Simulation summary

## Ga2 In1 N6 Sc3 [Amm2, no. 38]
PBEsol results
cell volume per atom: 12.7 Å^3/atom

## Pt2 S2 Se4 Ti1 [P3m1, no. 156]
GFN1-xTB (tight binding) results
remark: doubtful: it relaxed to a cell whose proportions differ from the given one's by over 8%
cell volume per atom: 17.9 Å^3/atom